Calculated properties

Q: What does r2SCAN0 give for C4H6O2Te2 (P-1)?
A: The calculated smallest direct gap is 2.807 eV.

Task: estimate the SevenNet-0 (machine-learned potential) result for intermetallic MnRh2In (P4/mmm).
Answer: lowest optical phonon at the zone centre (negative if imaginary) 112.8 cm⁻¹

Q: What does hybrid DFT (HSE06) give for intermetallic VCu3 (Fm-3m)?
A: The energy of formation is 0.26 eV per atom.

Q: What does HSE06+D3 give for naphthalene (C10H8) (remark: doubtful)?
A: The hole mass (harmonic mean over directions) is 2.742 m_e.